DFT results

## C54-TiSi2(111) slab with one Mo atom substituted at the Ti site 1.8 Å below its Si-terminated surface, indexed with a < b < c
rev-vdW-DF2 results
remark: the clean surface is partly reconstructed
z(Mo) − z(top atoms of clean surface): -1.93 angstrom
Mo displacement from the ideal lattice site: 0.17 angstrom
Mo–Si NN distance: 2.55 angstrom
net charge on molybdenum (Bader partitioning): 0.20 e
maximum host-atom displacement Δr_max: 0.20 angstrom

## Mo-doped Cu(100) (one substitutional dopant, site 5.4 Å below the surface)
rev-vdW-DF2 results
z(Mo) − z(top atoms of clean surface): -5.31 angstrom
Mo displacement from the ideal lattice site: 0.05 angstrom
Mo–Cu NN distance: 2.57 angstrom
net charge on molybdenum (Bader partitioning): 0.48 e
maximum host-atom displacement Δr_max: 0.13 angstrom